{"compound": "P segregated to the Σ3(110) twist grain boundary of bcc Mo", "system": "substitutional at the most compressed Mo site, one solute per 0.84 nm²", "method": "r2SCAN", "remark": "this method missed its lab check", "ΔE_seg (bulk Mo substitutional reference, negative = exothermic segregation) [eV]": 0.03}
{"compound": "Cl at the coincidence interface of Mo(110) with N-terminated TiN(111)", "system": "one solute atom per 0.98 nm², matched at 14:13 surface cells, rotated by 0.8°, TiN strained by 0.2% and -2.7%", "method": "PBEsol", "remark": "not checked against measurements; an idealized interface, with no sites tried inside the TiN", "energy change on moving the solute from a substitutional site in bulk Mo to the most stable segregation site [eV]": -1.03}